At the ωB97X-D3(BJ) level, the gas-phase abstraction Al(CH3CH(CH3)O)(CH3)2 + NH2 → Al(CH3CH(CH2)O)(CH3)2 + NH3 shows a partial atomic charge (Hirshfeld) on Al in product 1 of 0.60 e, a length of the newly formed N–H bond in the second product of 1.01 Å, a second-product Mayer bond order for the newly created N–H bond of 1.00 and a q_Hirshfeld(N) in product 2 of -0.33 e.